Calculated properties

When BeO6P2 in Fdd2, No. 43 is calculated with DD-r2SCANH, the calculated bandgap energy is 11.20 eV.